First-principles data

| crystal | space group | system | method | remark | result | observed |
|---|---|---|---|---|---|---|
| TaNb3Ni2 | Fmm2 | on the lattice of TaW3Ni2 | DFT (PBEsol) | without LO-TO splitting | maximum zone-center phonon frequency (no LO-TO splitting) 363 1/cm | - |
| LaLu₃S₈ | P1 | - | r2SCAN meta-GGA | - | static εr 11.9 | - |
| TaZrN2 | Pmc21 | - | OFR2 | - | average DOS within approximately ±0.2 eV of the Fermi level 0.335 states/eV per atom | - |
| Hg₃ZnS₂Te₂ | Amm2 | - | PET-MAD-S 1.6+D3(BJ) (machine-learned potential) | - | formation enthalpy -0.32 eV/atom | - |
| Zn₂HfO₄ | Cmmm | - | DFT (PBEsol) | - | formation enthalpy -2.26 eV/atom | - |
| GaAl₆BN₈ | F4̄3m | - | r2SCAN meta-GGA | - | V/N 10.0 Å³ per atom | - |
| ZrPdNiGa | F4̄3m | - | HSE06 hybrid DFT | - | average DOS within approximately ±0.2 eV of the Fermi level 0.564 states/eV per atom; Fermi-surface average of vF 4.273 10⁵ m/s | - |
| ordered Si₀.₅Ge₀.₅O₂ | C2/c | - | MACE-MPA-0 (machine-learned potential) | - | formation energy referenced to the C2/c phases of SiO₂ and GeO₂ 10.80 meV/atom | - |
| Nb₂Ru₃Sn₂ | R3m | - | r2SCAN meta-GGA | - | formation enthalpy -0.39 eV/atom | - |
| Ti₂TaCN₂ | Imm2 | - | HSE06 hybrid DFT | - | calculated electronic band gap 0.00 eV | - |
| AuAlS2 | Pccm | - | rev-vdW-DF2 | - | bulk elastic modulus 28 GPa | - |
| LiMn₂IO₆ | R3 | - | r2SCAN meta-GGA | without LO-TO splitting | maximum zone-center phonon frequency (no LO-TO splitting) 678 1/cm | - |
| RuPt2 | P-3m1 | - | r2SCAN meta-GGA | - | average DOS within approximately ±0.2 eV of the Fermi level 1.233 states/eV per atom; Fermi-surface average of vF 4.302 10⁵ m/s; free-carrier plasma energy averaged over all directions 7.406 eV; bare in-plane plasma frequency ωp,ab 7.851 eV; free-carrier plasma energy in the c direction 6.425 eV; mean ρ0 × λ over crystal directions 5.103 10⁻¹⁶ Ω m² | - |
| PtPd3 | Pm-3m | on the lattice of PtNi3 | HSE06 hybrid DFT | - | average DOS within approximately ±0.2 eV of the Fermi level 1.111 states/eV per atom; Fermi-surface average of vF 3.923 10⁵ m/s | - |
| Sc₂SnSe₂S₂ | Cm | - | r2SCAN meta-GGA | - | V/N 25.0 Å³ per atom | - |
| LiAgB₂O₄ | I4̄ | - | DFT (PBEsol) | without LO-TO splitting | maximum zone-center phonon frequency (no LO-TO splitting) 935 1/cm | - |
| Rb₂Li₂SeTe | P4mm | on the lattice of K2Li2SeTe | PET-OMAD-S (machine-learned potential) | without LO-TO splitting | maximum zone-center phonon frequency (no LO-TO splitting) 353 1/cm | - |
| Ti3Au | I4/mmm | on the lattice of Ti3Cu | rev-vdW-DF2 | - | calculated electronic band gap 0.00 eV | unstrained Ti3Au (A15, Pm-3n): band gap = 0 eV (a metal, no gap) |
| BaAg2Te2 | P-3m1 | - | WC | doubtful: the cell is unstable against strain in DFT | c11 71.54 GPa; c12 46.50 GPa; c13 36.09 GPa; c33 69.15 GPa; c44 -26.70 GPa | - |
| Ga3AlAs2N2 | P3m1 | - | r2SCAN meta-GGA | - | V/N 16.7 Å³ per atom | - |
| Rb₂CsKAg₄S₄ | C2/m | +1% biaxial strain in the (100) plane | HSE06 hybrid DFT | - | maximum first-shell bond length around sulfur 2.593 angstrom; (100) out-of-plane strain -0.658 % | - |
| CaF2-type CoSi₂ | - | +1% biaxial strain in the (110) plane | r²SCAN+rVV10 | - | average DOS within approximately ±0.2 eV of the Fermi level 0.327 states/eV per atom; Fermi-surface average of vF 7.735 10⁵ m/s; free-carrier plasma energy averaged over all directions 6.518 eV; mean ρ0 × λ over crystal directions 9.364 10⁻¹⁶ Ω m²; E_strained − E_unstrained 2.597 meV/atom; mean in-plane stress (negative in compression) 3.218 GPa | unstrained CoSi2 (Fm-3m): plasma energy = 5.8 eV (optical) |
| Sr₂SnPbSi | Pm | +1.2% biaxial strain in the (010) plane | HSE06 hybrid DFT | - | V/N 32.2 Å³ per atom | - |
| BaN2 | C2/c | - | PET-MAD-S 1.6 (machine-learned potential) | - | min. optical phonon freq. at Γ (imag. as negative) 89.06 1/cm | - |
| SnCdHgZnS₄ | Pm | - | r2SCAN meta-GGA | - | bulk elastic modulus 21 GPa | - |
| Rb₂SeCl₄IBr | I4mm | +0.75% shear strain between [100] and [001] | DFT (PBEsol) | - | calculated electronic band gap 1.68 eV | - |
| BaMgAu₂V₂O₈ | P3̄ | on the lattice of BaMgAg2V2O8 | DFT (PBEsol) | - | min. optical phonon freq. at Γ (imag. as negative) -38.30 1/cm | - |
| KRb₂TeF | P4/mmm | - | TASK | - | calculated Eg (direct) 4.631 eV | - |
| In₅Ga₂P₃As₄ | R3m | - | r2SCAN meta-GGA | - | lattice parameter a 4.167 angstrom; unit-cell edge length c 71.72 angstrom; crystal density 5.109 g/cm³; average nearest-neighbor distance 2.518 angstrom | - |
| Y2PtAu | P4/mmm | - | DFT (PBEsol) | without LO-TO splitting | maximum zone-center phonon frequency (no LO-TO splitting) 195 1/cm | - |
| ReTiMoS₆ | P3m1 | - | r²SCAN+D3(BJ) | doubtful | spin polarization near EF 39.63 % | - |
| CuSnF₆ | P1̄ | - | N12-SX | - | largest atomic spin magnetic moment 0.864 Bohr magnetons | - |